First-principles data

DFT-PBEsol gives trigonal Cu$_{3}$S$_{2}$Se in P3m1, no. 156 (remark: doubtful: it includes the strain energy of another functional's geometry) a formation energy of -0.2 eV/atom. PET-OMAD-S+D3(BJ) (machine-learned potential) predicts that trigonal AlGa$_{2}$N$_{3}$ in P3m1, no. 156 has an elastic constant C44 of 90.03 GPa. DFT-PBEsol gives orthorhombic Au$_{2}$Ag in Immm, no. 71 (-4.5% biaxial (001) strain at constant perpendicular cell length) a lowest optical phonon at the zone centre (negative if imaginary) of 89.28 cm⁻¹. Stillinger-Weber (force field) gives Zn₂Hg₆SeSTe₆ in R3m a volume of 30 Å³/atom. SevenNet-l3i5 (machine-learned potential) gives HfZrGe2O8 in I-4m2 a formation energy of -2.5 eV/atom. optB88-vdW predicts that trigonal Ta$_{3}$Si$_{3}$CGe$_{5}$ in P3m1, no. 156 has a volume of 21 Å³/atom. DFT-PBE predicts that rhombohedral SnZnH$_{6}$ in R$\bar{3}$m, no. 166 (at a pressure of 20 GPa) has a density of states within about 0.2 eV of the Fermi level of 0.151 states/eV per atom. DFT-PBEsol predicts that RuO2 in P42/mnm (+0.5% uniaxial strain along [001]) has a lowest optical phonon at the zone centre (negative if imaginary) of 182.2 cm⁻¹. PBE+D3(BJ) gives hexagonal MoSSe in P$\bar{6}$m2, no. 187 (uniaxial [0001] strain of -1%) a lowest optical phonon at the zone centre (negative if imaginary) of 36.39 cm⁻¹. DFT (LDA) gives rhombohedral Co$_{4}$GeSi$_{3}$ in R3, no. 146 (at a pressure of 4 GPa) a lowest optical phonon at the zone centre (negative if imaginary) of 191.0 cm⁻¹. SevenNet-0 (machine-learned potential) predicts that orthorhombic TaOTe in Cmmm, no. 65 (remark: doubtful: it relaxed to a cell whose proportions differ from the given one's by over 8%) has a shear modulus (Hill average) of 39.43 GPa and a Young's modulus (Hill average) of 107.7 GPa. DFT-PBE predicts that orthorhombic HfSrO$_{3}$ in Imma, no. 74 has a lattice constant a of 5.846 Å, a lattice constant b of 8.209 Å, a lattice constant c of 5.853 Å, a density of 7.428 g/cm³, a mean distance to the nearest neighbour of 2.184 Å and a shortest distance from O to its first shell of neighbours of 2.097 Å. In experiments on HfSrO3 (perovskite), the density is 7.74 g/cm³ (from unit-cell volume). PBE0@PBE predicts that a two-dimensional crystal of SnPbO$_{2}$ (ε$_{biax}$ = +1.6% in plane) has an ionization energy of 5.6 eV. MEAM (force field) gives fluorite-type Al$_{2}$Pt (+2% biaxial (001) strain at constant perpendicular cell length) an energy relative to the unstrained cell of 9.761 meV/atom and a mean in-plane stress, positive in tension of 4.245 GPa. DFT-PBE predicts that tetragonal TiNbHf$_{2}$O$_{8}$ in P$\bar{4}$2m, no. 111 (remark: doubtful: the run may have ended in a false, metastable or unconverged electronic or spin state) has a density of states within about 0.4 eV of the Fermi level of 0.358 states/eV per atom and a largest spin moment on one atom of 0.000 μB. vdW-DF-cx predicts that orthorhombic TiSiO$_{4}$ in Pmma, no. 51 (under biaxial strain of +2.25% in the (001) plane) has a volume of 21 Å³/atom. vdW-DF-cx gives rhombohedral Nb$_{2}$Ti$_{5}$C$_{3}$N$_{4}$ in R3m, no. 160 (at a pressure of 16 GPa) a density of states within about 0.4 eV of the Fermi level of 0.321 states/eV per atom. PBE+U predicts that trigonal Mn$_{2}$LiK$_{3}$F$_{8}$ in P$\bar{3}$m1, no. 164 has a volume of 17 Å³/atom. DFT-PBEsol predicts that rhombohedral InScN$_{2}$ in R$\bar{3}$m, no. 166 (uniaxial [0001] strain of -0.8%) has a mean transverse strain of 0.168 %. SevenNet-l3i5 (machine-learned potential) gives LiBiO3 in R3 a volume of 13 Å³/atom. DFT (LDA) predicts that trigonal GePbCSn in P3m1, no. 156 (remark: doubtful: it includes the strain energy of another functional's geometry) has a formation energy of 0.8 eV/atom. HSE06@PBE predicts that Li2ZnCdP2 in P-4m2 (-1% uniaxial strain along [100]) has a computed band gap of 1.7 eV. r²SCAN+rVV10 gives tetragonal Nb$_{2}$O$_{5}$ in I4/mmm, no. 139 a formation energy of -2.7 eV/atom. As measured, Nb2O5 (phase not stated) has a formation enthalpy of -2.821 eV/atom (298 K). HSE06@PBE gives monoclinic GeSi$_{2}$O$_{6}$ in C2, no. 5 (uniaxial [001] strain of +2%) a computed band gap of 6.4 eV. DFT-PBEsol predicts that 27R-SiC in R3m, no. 160 (under biaxial strain of -1% in the (0001) plane) has a mean electron effective mass of 0.39 m_e. In experiments on unstrained SiC (phase not stated), the electron mass is 0.6 m_e. DFT-PBE gives trigonal Li$_{2}$Na$_{2}$TeSe$_{3}$ in P3m1, no. 156 a lattice constant a of 4.559 Å, a lattice constant c of 10.87 Å, a density of 3.603 g/cm³, a mean distance to the nearest neighbour of 2.747 Å, a shortest distance from Na to its first shell of neighbours of 2.898 Å and a longest distance from Na to its first shell of neighbours of 3.063 Å. SevenNet-l3i5 (machine-learned potential) gives orthorhombic Ti$_{3}$ZrSi$_{4}$ in Pmm2, no. 25 (remark: doubtful: it relaxed to a cell whose proportions differ from the given one's by over 8%; without LO-TO splitting) a highest zone-center phonon frequency of 371 cm-1. DFT-PBEsol gives orthorhombic FeTeS in Pmn2$_{1}$, no. 31 (+6.75% [001]/[100] shear strain) an energy relative to the unstrained cell of 16.85 meV/atom and a shear stress of 4.822 GPa. PBE+D3(BJ) predicts that 1T-HfSe2 in P-3m1 has a lattice constant a of 3.713 Å, a lattice constant c of 6.082 Å, a density of 7.692 g/cm³ and a mean distance to the nearest neighbour of 2.666 Å. As measured, it has a = 3.748, c = 6.159 Å (octahedral coordination) and a density of 7.46 g/cm³. DFT (r2SCAN) gives orthorhombic GaIn$_{3}$P$_{4}$ in Pmm2, no. 25 (under biaxial strain of +1.5% in the (001) plane) a hole mass (harmonic mean over directions) of 0.190 m_e. DFT (r2SCAN) gives InGa2N2As in P3m1 (at 6 GPa) a volume of 15 Å³/atom. DFT (r2SCAN) predicts that corderoite (Hg3S2Cl2) in I213 (at 2 GPa) has a lowest optical phonon at the zone centre (negative if imaginary) of 30.31 cm⁻¹.